First-principles data

At the PET-OMat-S (machine-learned potential) level, neutral Pt_Sn in Sn2Pt9Co [P4/mmm] (24-atom supercell, referenced to the pure elements) (remark: not the ground state) shows a formation enthalpy of 1.40 eV.
According to HSE, Ta_Hf in InMn4Hf [F-43m] (1 out of 4) has a substitutional energy of 0.55 eV.